DFT results

compound, functional, remark, valence offset (film less substrate) [eV], conduction offset (film less substrate) [eV]
Pa-3 RuSe2(100) on Fm-3m PbSe(100), r2SCAN+rVV10 with HSE06 band edges, -, -0.451, 0.464
orthorhombic InGaN₂(100) [wurtzite (11-20)] grown on cubic CaS(100), r2SCAN+rVV10 with HSE06 band edges, -, 0.749, -1.05
tetragonal Ba₂SnO₄(001) grown on cubic MgO(100), r2SCAN+rVV10 with HSE06 band edges, -, -0.330, -2.60
cubic Li₃NbO₄(110) grown on cubic GaAs(110), r2SCAN+rVV10 with HSE06 band edges, -, -3.33, 0.852
SiO₂(101) (P4₁2₁2) grown on monoclinic Te₂O₅(101̄), r2SCAN+rVV10 with HSE06 band edges, -, -0.678, 3.54
cubic Ho₂O₃(110) grown on monoclinic Ga₂Se₃(010), r2SCAN+rVV10 with HSE06 band edges, 4f levels left out, -2.55, 0.935
monoclinic Cu₂SiS₃(010) grown on cubic NaI(110), r2SCAN+rVV10 with HSE06 band edges, -, 1.58, -0.383
orthorhombic LaCrO₃(100) grown on rhombohedral SrCN₂(011̄2), r2SCAN+rVV10 with HSE06 band edges, -, -0.180, -0.181
cubic YNiSb(110) grown on cubic Xe(110), r2SCAN+rVV10 with HSE06 band edges, -, 5.19, -1.37
hexagonal Si₃N₄(101̄0) grown on orthorhombic BaTiO₃(010), r2SCAN+rVV10 with HSE06 band edges, -, 1.26, 3.53
Immm LiC(112) on C2/m Ga2O3(100), r2SCAN+rVV10 with HSE06 band edges, -, 0.618, 1.09
orthorhombic HfGeTe₄(010) grown on cubic GaAs(110), r2SCAN+rVV10 with HSE06 band edges, -, 0.0125, -0.641
"rhombohedral Cs₂O(0001) grown on cubic GaAs(110), fit 3", r2SCAN+rVV10 with HSE06 band edges, -, 0.687, 1.65
tetragonal AlInAs₂(001) [zincblende (100)] grown on tetragonal Sr₂TiO₄(001), r2SCAN+rVV10 with HSE06 band edges, -, 2.27, 0.132
orthorhombic Sc₂S₃(001) grown on cubic Mg₂Ge(110), r2SCAN+rVV10 with HSE06 band edges, -, -1.58, -0.0722
cubic Li₂Se(111) grown on rhombohedral Al₂O₃(0001), r2SCAN+rVV10 with HSE06 band edges, -, 2.19, -2.33